DFT results

Crystal & Symmetry & Case & Functional & Remark & Result \\
\hline
Cd$_{7}$ZnSe$_{5}$Te$_{3}$ & P3m1, trigonal & neutral Cd vacancy (site 5 of 7), 48-site supercell, all Δμ = 0 relative to the elemental phases & HSE06 & doubtful: it includes the strain energy of another functional's geometry & formation energy E$_{f}$ 3.8 eV \\
ordered In$_{0.75}$Ga$_{0.25}$Sb & Pmm2, orthorhombic & neutral Sb self-interstitial, 32-site supercell, all Δμ = 0 relative to the elemental phases & PET-OMAD-S (machine-learned potential) & - & formation energy E$_{f}$ 2.3 eV \\
LaCu2P2 & P-3m1 & - & PBEsol & - & average DOS within approximately ±0.2 eV of the Fermi level 0.567 states/eV per atom; Voigt–Reuss–Hill shear modulus 38.54 GPa; VRH-averaged elastic modulus E 103.3 GPa; C$_{11}$ 171.1 GPa; C$_{12}$ 66.71 GPa; C$_{13}$ 74.34 GPa \\
LaO2 & C2/m & - & PET-OMAD-S+D3(BJ) (machine-learned potential) & doubtful: it relaxed to a cell whose proportions differ from the given one's by over 8% & average volume per atom 16 Å3/atom \\
TiCoSi & P31m & Rh substituting for Si (next to 6 Co and 3 Ti), 1 in 9 & HSEsol+SOC & - & average DOS within approximately ±0.4 eV of the Fermi level 0.373 states/eV per atom \\
Ba$_{2}$CPNBr$_{2}$ & Cm, monoclinic & - & LDA & - & hole eff. mass (directional harmonic avg.) 1.841 m_e \\
Ga$_{2}$S$_{2}$Te & I4$_{1}$md, tetragonal & substitutional Nb impurity at the Ga site, substituted fraction x = 1/16 & r²SCAN+rVV10 & - & calculated widest band gap in the vicinity of the Fermi level 1.043 eV; calculated energy gap between occupied and unoccupied states 1.043 eV \\
Au2CuSn4 & C2/m & - & PET-OMAD-S (machine-learned potential) & - & lowest optical phonon frequency at Γ (imaginary shown as negative) 31.35 1/cm \\
Ba2IrO4 & I4/mmm & - & GAM & - & average DOS within approximately ±0.4 eV of the Fermi level 0.513 states/eV per atom \\
As$_{2}$SeSBr$_{2}$ & Pm, monoclinic & - & HSE06+D3 & - & calculated bandgap 1.7 eV \\
Y$_{2}$Au$_{3}$Al$_{4}$Sn & C222, orthorhombic & substitutional Hg impurity at the Al site (site 1 of 3), substituted fraction x = 1/12 & HISS & - & average DOS within approximately ±0.4 eV of the Fermi level 0.278 states/eV per atom \\
LaY$_{2}$IrO$_{7}$ & Cmcm, orthorhombic & - & HSE06 & doubtful & calculated bandgap 1.0 eV \\
Ba$_{3}$CaRu$_{2}$O$_{9}$ & P$\bar{3}$m1, trigonal & substitutional Hf impurity at the Ba site (site 1 of 2), substituted fraction x = 1/6 & LAK & doubtful: it includes the strain energy of another functional's geometry & ΔE$_{sub}$ -0.9 eV \\
NiCu$_{2}$(10$\bar{1}$1) & P$\bar{3}$m1, trigonal & 10.2-Å-thick slab & r²SCAN+rVV10 & - & average DOS within approximately ±0.2 eV of the Fermi level 0.646 states/eV per atom \\
Sr$_{6}$Sn$_{2}$O & P2$_{1}$/c, monoclinic & neutral Sr vacancy (site 2 of 3), 36 atoms per supercell & HSE06 & - & calculated energy gap between occupied and unoccupied states 0.000 eV; maximum spin magnetic moment on a single atom 0.025 Bohr magnetons \\
TiMo3 & Cmmm & neutral Ti vacancy, 36-atom cell, Mo-rich & PBEsol & - & formation energy E$_{f}$ 2.9 eV \\